Calculated properties

Crystal	Space group	measured	Method	Static relative permittivity
K2NaLi(SO4)2	P3	-	r²SCAN	11.7
tetragonal CuInGeS₄	I4̄	-	r2SCAN+rVV10	10.0
rhombohedral Pb₂CdTeO₆	R3̄	-	r²SCAN	46.3
trigonal BaRe₂O₈ (barium perrhenate)	P3̄m1	-	r²SCAN	5.8
monoclinic SrMgZn₄P₄	C2/m	-	r²SCAN	36.9
BaI2	P-62m	-	r²SCAN	13.5
NaBeF3	Cc	-	r2SCAN+rVV10	3.7
Ca(OCN)2	C2/m	-	r2SCAN+rVV10	6.9
orthorhombic BaAu₂O₄	Cmmm	-	r²SCAN	9.0
tetragonal LaCuOS (lanthanum copper oxysulfide)	P4/nmm	-	r2SCAN+rVV10	19.4
tetragonal Zn(SeCN)₂ (zinc selenocyanate)	I4̄	-	r²SCAN	4.5
orthorhombic PtP₂H₂	Pbca	-	r2SCAN+rVV10	11.2
tetragonal LiSiBO₄	I4̄	-	HSE06	5.9
A-type Y2O3	P-3m1	Y2O3 (Ia-3): static permittivity = 15 (gate dielectric)	r²SCAN	18.8
orthorhombic K₂AuNbO₄	Amm2	-	r²SCAN	27.6
orthorhombic ZnPt(CN)₄ (zinc tetracyanoplatinate)	Pccm	-	r²SCAN	3.5
orthorhombic Rb₅K₇Se₆	Amm2	-	r2SCAN+rVV10	12.7
CsSbO(OH)4	I222	-	HSE06	8.3
rhombohedral PbBi₂Po₂Te₂	R3̄m	-	r2SCAN+rVV10	115.4
trigonal SrLa₄Ti₄O₁₅	P3c1	SrLa4Ti4O15 (phase not stated): static permittivity = 43.8 (ceramic, at 4.15 GHz)	r²SCAN	58.8
Sc2Se3	R-3m	-	r²SCAN	16.5
monoclinic CsRb₂LuF₆	P2₁/c	-	r²SCAN	9.1
tetragonal NaCaAs	P4/nmm	-	r²SCAN	16.6
BiGaO3	Pc	-	r²SCAN	15.9
Sr2PbSe3	P-3m1	-	r2SCAN+rVV10	20.5
rhombohedral Zn₂TeSe	R3m	-	r2SCAN+rVV10	10.1
tetragonal BaC₄O₄ (barium squarate)	I4/mcm	-	HSE06	7.8
cubic NaBiO₃ (sodium bismuthate)	Fd3̄m	-	r²SCAN	15.6
AlBr2O4(ClO2)	P1	-	r²SCAN	4.8
monoclinic USb₂O₆	C2/m	-	r2SCAN+rVV10	17.6
monoclinic LiInGe₂Se₄	C2/m	-	r2SCAN+rVV10	134.9
rhombohedral HfNF	R3̄m	-	r2SCAN+rVV10	20.0